Simulation summary

| Compound | Symmetry | Case | Functional | Remark | Result |
|---|---|---|---|---|---|
| tetragonal GeO₂ | - | Pd-on-Ge substitution, net spin moment: 0 μB for charge 0, 1 μB for charge -1 | HSE06 hybrid DFT | such values missed their lab check | relaxation energy (charge 0, from the geometry of charge -1) 1.05 eV; Huang Rhys factor (charge 0, from the geometry of charge -1) 14; effective phonon energy (charge 0, along the 0/-1 configuration coordinate) 67 meV; relaxation energy (charge -1, from the geometry of charge 0) 1.11 eV; Huang Rhys factor (charge -1, from the geometry of charge 0) 15; effective phonon energy (charge -1, along the 0/-1 configuration coordinate) 67 meV |
| 4H-SiC | - | missing Si atom complexed with an Al-on-Si substitution, hk configuration on Si sites, total magnetic moment 2 μ_B for q = -1 and 3 μ_B for q = -2 | HSE06 hybrid DFT | the same atoms are lower as another defect; the spin is unsure; may be a broken-symmetry spin state; the pair isn't bound at some charges; such values missed their lab check | relaxation energy (charge -1, from the geometry of charge -2) 0.23 eV; Huang Rhys factor (charge -1, from the geometry of charge -2) 3.4; effective phonon energy (charge -1, along the -1/-2 configuration coordinate) 54 meV; relaxation energy (charge -2, from the geometry of charge -1) 0.23 eV; Huang Rhys factor (charge -2, from the geometry of charge -1) 3.4; effective phonon energy (charge -2, along the -1/-2 configuration coordinate) 54 meV |
| diamond cubic Si | Fd3̄m | substitutional Te atom complexed with a substitutional Ge atom, net spin moment: 0 μB for charge +2, 1 μB for charge +1 | HSE06 hybrid DFT | such values missed their lab check | relaxation energy (charge +2, from the geometry of charge +1) 0.03 eV; Huang Rhys factor (charge +2, from the geometry of charge +1) 0.80; effective phonon energy (charge +2, along the +2/+1 configuration coordinate) 33 meV; relaxation energy (charge +1, from the geometry of charge +2) 0.02 eV; Huang Rhys factor (charge +1, from the geometry of charge +2) 0.78; effective phonon energy (charge +1, along the +2/+1 configuration coordinate) 32 meV |
| monoclinic ZrO₂ | - | Pt-on-Zr substitution, spin state with total moment 1 μB for defect charge -1 and 0 μB for defect charge -2, metastable form of the defect at charge -2 | DD-r²SCAN | one charge is never the lowest (negative U); such values missed their lab check | relaxation energy (charge -1, from the geometry of charge -2) 1.27 eV; Huang Rhys factor (charge -1, from the geometry of charge -2) 31; effective phonon energy (charge -1, along the -1/-2 configuration coordinate) 36 meV; relaxation energy (charge -2, from the geometry of charge -1) 1.19 eV; Huang Rhys factor (charge -2, from the geometry of charge -1) 34; effective phonon energy (charge -2, along the -1/-2 configuration coordinate) 30 meV |
| β-Si3N4 | P63/m | C on Si's site next to Hf on Si's site, net spin 0 μB at charge 0 and 1 μB at charge -1 | r2SCAN meta-GGA | such values missed their lab check | relaxation energy (charge 0, from the geometry of charge -1) 1.00 eV; Huang Rhys factor (charge 0, from the geometry of charge -1) 18; effective phonon energy (charge 0, along the 0/-1 configuration coordinate) 49 meV; relaxation energy (charge -1, from the geometry of charge 0) 0.75 eV; Huang Rhys factor (charge -1, from the geometry of charge 0) 15; effective phonon energy (charge -1, along the 0/-1 configuration coordinate) 42 meV |
| monoclinic Ga₂O₃ | - | vanadium-on-Ga substitution, 4-coordinate Ga site, mean Ga–O bond length 1.84 Å, spin-only moments 0 μB (charge +2) and 1 μB (charge +1), charge +1 in a higher-lying local minimum | HISS | such values missed their lab check | relaxation energy (charge +2, from the geometry of charge +1) 1.41 eV; Huang Rhys factor (charge +2, from the geometry of charge +1) 27; effective phonon energy (charge +2, along the +2/+1 configuration coordinate) 47 meV; relaxation energy (charge +1, from the geometry of charge +2) 1.47 eV; Huang Rhys factor (charge +1, from the geometry of charge +2) 28; effective phonon energy (charge +1, along the +2/+1 configuration coordinate) 48 meV |
| HfSiO₄ | I4₁/amd | Co-on-Hf substitution, net spin moment: 4 μB for charge -1, 3 μB for charge -2 | DD-r²SCAN | such values missed their lab check | relaxation energy (charge -1, from the geometry of charge -2) 1.05 eV; Huang Rhys factor (charge -1, from the geometry of charge -2) 23; effective phonon energy (charge -1, along the -1/-2 configuration coordinate) 38 meV; relaxation energy (charge -2, from the geometry of charge -1) 1.07 eV; Huang Rhys factor (charge -2, from the geometry of charge -1) 26; effective phonon energy (charge -2, along the -1/-2 configuration coordinate) 33 meV |
| wurtzite AlN | - | Ag-on-Al substitution, net spin moment: 2 μB for charge 0, 1 μB for charge -1 | r2SCAN meta-GGA | such values missed their lab check | relaxation energy (charge 0, from the geometry of charge -1) 0.46 eV; Huang Rhys factor (charge 0, from the geometry of charge -1) 7.7; effective phonon energy (charge 0, along the 0/-1 configuration coordinate) 44 meV; relaxation energy (charge -1, from the geometry of charge 0) 0.49 eV; Huang Rhys factor (charge -1, from the geometry of charge 0) 8.0; effective phonon energy (charge -1, along the 0/-1 configuration coordinate) 47 meV |
| α-Al₂O₃ | - | Zr-on-Al substitution, net spin moment: 1 μB for charge 0, 2 μB for charge -1 | HSE06 hybrid DFT | such values missed their lab check | relaxation energy (charge 0, from the geometry of charge -1) 1.13 eV; Huang Rhys factor (charge 0, from the geometry of charge -1) 15; effective phonon energy (charge 0, along the 0/-1 configuration coordinate) 67 meV; relaxation energy (charge -1, from the geometry of charge 0) 1.14 eV; Huang Rhys factor (charge -1, from the geometry of charge 0) 15; effective phonon energy (charge -1, along the 0/-1 configuration coordinate) 65 meV |
| monoclinic HfO2 | P21/c | Sc on Hf's site next to interstitial Cu, net spin 0 μB at charge 0 and 1 μB at charge -1, in a metastable form at charge 0 | DD-r²SCAN | one charge is never the lowest (negative U); such values missed their lab check | relaxation energy (charge 0, from the geometry of charge -1) 1.34 eV; Huang Rhys factor (charge 0, from the geometry of charge -1) 37; effective phonon energy (charge 0, along the 0/-1 configuration coordinate) 31 meV; effective phonon energy (charge -1, along the 0/-1 configuration coordinate) 29 meV |
| wurtzite GaN | - | P-on-N substitution complexed with a Ca-on-Ga substitution, net spin moment: 1 μB for charge 0, 0 μB for charge -1 | HSE06 hybrid DFT | the pair isn't bound at some charges; such values missed their lab check | relaxation energy (charge 0, from the geometry of charge -1) 0.51 eV; Huang Rhys factor (charge 0, from the geometry of charge -1) 16; effective phonon energy (charge 0, along the 0/-1 configuration coordinate) 26 meV; relaxation energy (charge -1, from the geometry of charge 0) 0.57 eV; Huang Rhys factor (charge -1, from the geometry of charge 0) 18; effective phonon energy (charge -1, along the 0/-1 configuration coordinate) 27 meV |
| sinoite (Si₂N₂O) | - | N-on-O antisite, spin state with total moment 2 μB for defect charge +1 and 1 μB for defect charge 0, metastable form of the defect at charge 0 | DD-r²SCAN | such values missed their lab check | relaxation energy (charge +1, from the geometry of charge 0) 1.05 eV; Huang Rhys factor (charge +1, from the geometry of charge 0) 18; effective phonon energy (charge +1, along the +1/0 configuration coordinate) 50 meV; relaxation energy (charge 0, from the geometry of charge +1) 1.20 eV; Huang Rhys factor (charge 0, from the geometry of charge +1) 19; effective phonon energy (charge 0, along the +1/0 configuration coordinate) 55 meV |
| ordered Hf₀.₅Zr₀.₅O₂ | Pc | H in an interstitial position complexed with a Ta-on-Hf substitution, spin state with total moment 1 μB for defect charge -1 and 0 μB for defect charge -2, metastable form of the defect at charge -2 | HISS | a lower electronic state was found; such values missed their lab check | relaxation energy (charge -1, from the geometry of charge -2) 1.36 eV; Huang Rhys factor (charge -1, from the geometry of charge -2) 65; effective phonon energy (charge -1, along the -1/-2 configuration coordinate) 17 meV; relaxation energy (charge -2, from the geometry of charge -1) 1.23 eV; Huang Rhys factor (charge -2, from the geometry of charge -1) 47; effective phonon energy (charge -2, along the -1/-2 configuration coordinate) 22 meV |
| zinc-blende GaAs | F-43m | Ga on As's site next to interstitial H, net spin 0 μB at charge +1 and 1 μB at charge 0 | HSE06 hybrid DFT | the spin is unsure; such values missed their lab check | relaxation energy (charge +1, from the geometry of charge 0) 0.21 eV; Huang Rhys factor (charge +1, from the geometry of charge 0) 17; effective phonon energy (charge +1, along the +1/0 configuration coordinate) 12 meV; relaxation energy (charge 0, from the geometry of charge +1) 0.49 eV; Huang Rhys factor (charge 0, from the geometry of charge +1) 24; effective phonon energy (charge 0, along the +1/0 configuration coordinate) 20 meV |
| quartz (SiO₂) | P3₂21 | P-on-Si substitution complexed with a P-on-Si substitution, spin state with total moment 1 μB for defect charge -1 and 0 μB for defect charge -2, metastable form of the defect at charge -1 | r2SCAN meta-GGA | one charge is never the lowest (negative U); such values missed their lab check | relaxation energy (charge -1, from the geometry of charge -2) 1.65 eV; relaxation energy (charge -2, from the geometry of charge -1) 1.77 eV |
| diamond-cubic Ge | Fd-3m | Al on Ge's site next to N on Ge's site, net spin 1 μB at charge -1 and 0 μB at charge -2 | HSE06 hybrid DFT | one charge is never the lowest (negative U); such values missed their lab check | relaxation energy (charge -1, from the geometry of charge -2) 0.37 eV; Huang Rhys factor (charge -1, from the geometry of charge -2) 23; effective phonon energy (charge -1, along the -1/-2 configuration coordinate) 16 meV; relaxation energy (charge -2, from the geometry of charge -1) 0.29 eV; Huang Rhys factor (charge -2, from the geometry of charge -1) 20; effective phonon energy (charge -2, along the -1/-2 configuration coordinate) 15 meV |
| InGaZnO4 | P2/m | Sn on In's site next to W on In's site, with its cations ordered, on the In site with 6 O neighbours at a mean 2.19 Å and the In site with 6 O neighbours at a mean 2.19 Å, net spin 1 μB at charge +3 and 2 μB at charge +2, in a metastable form at charge +2 | HISS | the pair isn't bound at some charges; such values missed their lab check | relaxation energy (charge +3, from the geometry of charge +2) 1.15 eV; Huang Rhys factor (charge +3, from the geometry of charge +2) 24; effective phonon energy (charge +3, along the +3/+2 configuration coordinate) 43 meV; relaxation energy (charge +2, from the geometry of charge +3) 1.15 eV; Huang Rhys factor (charge +2, from the geometry of charge +3) 25; effective phonon energy (charge +2, along the +3/+2 configuration coordinate) 42 meV |
| cubic diamond (C) | - | H in an interstitial position complexed with a substitutional Be atom, net spin moment: 1 μB for charge 0, 0 μB for charge -1 | r2SCAN meta-GGA | such values missed their lab check | relaxation energy (charge 0, from the geometry of charge -1) 0.08 eV; Huang Rhys factor (charge 0, from the geometry of charge -1) 0.90; effective phonon energy (charge 0, along the 0/-1 configuration coordinate) 87 meV; relaxation energy (charge -1, from the geometry of charge 0) 0.24 eV; Huang Rhys factor (charge -1, from the geometry of charge 0) 2.0; effective phonon energy (charge -1, along the 0/-1 configuration coordinate) 121 meV |
| zinc-blende ZnSe | - | As-on-Se substitution, net spin moment: 1 μB for charge 0, 0 μB for charge -1 | HISS | such values missed their lab check | relaxation energy (charge 0, from the geometry of charge -1) 0.41 eV; Huang Rhys factor (charge 0, from the geometry of charge -1) 23; effective phonon energy (charge 0, along the 0/-1 configuration coordinate) 16 meV; relaxation energy (charge -1, from the geometry of charge 0) 0.61 eV; Huang Rhys factor (charge -1, from the geometry of charge 0) 24; effective phonon energy (charge -1, along the 0/-1 configuration coordinate) 25 meV |